First-principles data

Formula & Symmetry & System & Theory & Result \\
\hline
W$_{5}$O$_{14}$ & Cmmm & - & r2SCAN, from the optical spectrum & plasma frequency ω$_{p}$ of the free electrons 3.39 eV \\
RuReB$_{4}$ & Pmma & - & DFT (r2SCAN) & mean atomic volume 8.9 Å3/atom \\
MgInAlS4 & I-4 & - & DFT (r2SCAN) & shear modulus 21 GPa; elastic modulus 52 GPa \\
NaNO2 & Imm2 & (100) surface & r2SCAN+rVV10 & surface energy γ 0.34 J/m^2 \\
TlBO2 & R-3 & - & hybrid DFT (HSE06) & calculated lowest direct bandgap 4.37 eV \\
AlMnSi & I4mm & - & DFT (r2SCAN) & calculated lowest direct bandgap 1.13 eV \\
TlKTe & Pnma & - & r2SCAN+rVV10 & mean atomic volume 36.9 Å3/atom \\
ordered In$_{0.25}$Ga$_{0.75}$S & P3m1 & - & r2SCAN+rVV10 & ΔE$_{f}$ -0.73 eV/atom \\
Li2NiHfO4 & P2/c & - & r2SCAN+U & bulk modulus K 128 GPa \\
(0 2 1) Os$_{2}$ReZr$_{6}$ surface & Cmcm & - & DFT (r2SCAN) & surface energy γ 1.96 J/m^2 \\
AgCrVO3F3 & P212121 & - & r2SCAN+U & bulk modulus K 58 GPa \\
(0001) HfMgS$_{3}$ surface & R$\bar{3}$ & - & DFT (r2SCAN) & ionization potential (IP) 7.10 eV \\
YRbTe$_{2}$ & P6$_{3}$/mmc & - & hybrid DFT (HSE06) & HSE06 Fermi surface complexity factor for electrons 4.1; m$_{e}$* (HSE06, lightest direction) 0.46 m0; effective mass m* of electrons along the axis of largest mass from the HSE06 hybrid functional 0.70 m0; minimum vertical separation between the two lowest conduction bands near the CBM (HSE06) 0.13 eV; assured Fermi surface complexity factor for electrons from HSE06 4.1; assured HSE06 electron DOS effective mass 1.32 m0 \\
Be$_{2}$GeO$_{4}$ & Pnnm & - & r2SCAN, at 300 K with vibrations & V(300 K) from r2SCAN with phonon contributions 8.07 Å3/atom \\
KSc(CN$_{2}$)$_{2}$ & Pbcn, #60 & - & hybrid DFT (HSE06) & calculated lowest direct bandgap 4.61 eV \\
InBeAsTe & Pmm2 & temperature: 300 & Boltzmann equation in PET-MAD, on a structure that the potential relaxed and DFT didn't & directionally averaged lattice contribution to the thermal conductivity at 300 K (MLFF + BTE) 13.27 W/(m K); largest eigenvalue of the κ$_{l}$ tensor at 300 K (MLIP + BTE) 17.05 W/(m K); Boltzmann-transport lattice thermal conductivity κ$_{l}$ along the poorest-conducting direction at 300 K from a machine-learned force field 10.97 W/(m K); MLIP-based Boltzmann-transport lattice thermal conductivity anisotropy (highest/lowest direction) at 300 K 1.55; MLIP-BTE average κ$_{lat}$ at 300 K with no isotope scattering 13.85 W/(m K); mean ratio of phonon linewidth to phonon frequency at 300 K from the Boltzmann equation with MLIP force constants 0.67 % \\
Rh$_{2}$Te & I4/mmm & - & DFT (r2SCAN) & mean atomic volume 18.1 Å3/atom \\
ZrBa$_{2}$Te$_{2}$Se$_{2}$ & Pbam & - & r2SCAN+rVV10 & ΔE$_{f}$ -1.85 eV/atom \\
L21 AlPd$_{2}$Sc & - & spin-orbit: if heavy & r2SCAN with the coupling to phonons & Sommerfeld coefficient γ (r2SCAN, SOC-corrected where applicable) 6.64 mJ/(mol K²) \\
Hf2Nb7V2Tc & P4/mmm & - & DFT (r2SCAN) & ΔE$_{f}$ -0.05 eV/atom \\
AlBeSiO$_{3}$N & P2$_{1}$/m & temperature: 300, grain: 20 & DFT (r2SCAN) & lattice thermal conductivity along the most conductive direction at 300 K (BTE, r2SCAN) 126.52 W/(m K); isotropic average of the lattice thermal conductivity tensor at 300 K without isotopic disorder (phonon Boltzmann equation, r2SCAN meta-GGA) 79.34 W/(m K); four-phonon contribution to the total scattering rate of heat-carrying phonons at 300 K (BTE, r2SCAN) 3.0 %; κ-weighted median phonon MFP (r2SCAN, BTE, 300 K) 105.7 nm; κ$_{ph}$,a (300 K, r2SCAN BTE) 52.57 W/(m K); phonon thermal conductivity along b at 300 K from r²SCAN Boltzmann transport calculations 126.52 W/(m K) \\
Ta$_{2}$Pb$_{2}$O$_{7}$ & Cmc2$_{1}$ & temperature: 300 & Boltzmann equation in r2SCAN & r2SCAN BTE lattice thermal conductivity at 300 K, averaged over x, y and z 1.85 W/(m K); lattice thermal conductivity along the least conductive direction at 300 K (BTE, r2SCAN) 1.30 W/(m K); ratio of largest to smallest principal lattice thermal conductivity at 300 K from the phonon Boltzmann equation at the r²SCAN level 2.19; mean phonon Γ/ω (r2SCAN, 300 K) 4.7 %; relative coherence contribution to the lattice thermal conductivity at 300 K (r2SCAN) 34 % \\
ordered Sn$_{0.1}$Ge$_{0.5}$Si$_{0.4}$ & P2$_{1}$ & - & hybrid DFT (HSE06) & mean atomic volume 22.6 Å3/atom \\
(0 1 2) NbMgB$_{4}$ surface & Pmma & - & DFT (r2SCAN) & work function 4.13 eV \\